{"formula": "KAcCr2O8", "sg": "P-3m1", "xc": "HSE", "calculated band gap [eV]": 4.29}